Task: estimate the RPBE on r2SCAN geometries result for a silver-on-molybdenum substitution in tetragonal Mo2N in #141 (remark: not checked against measurements; the host's order may not be its lowest; the perfect host can distort, which makes this less sure; the ideal crystal is unstable in this method; may not be converged with the cell's size).
Answer: E_sol(Ag), μ_Ag = E_bulk(Ag), μ_Mo = E_bulk(Mo) 1.40 eV

Q: What does r2SCAN ΔSCF on r2SCAN+rVV10 geometries give for a C atom (bonded to 3 H and C) of intact adsorbed EtSH on fluorinated (-111) surface of monoclinic HfO2 with 18.3 F atoms per nm² (adsorbate coverage of 0.76 per nm²) (remark: its lab check passed, but had no case like this; the surface is metastable, as it has a lower form; a bond of the surface opens)?
A: The C 1s core-electron binding energy (CEBE) from the adsorbate-free substrate's vacuum level on a scale anchored to one measured line is 291.04 eV.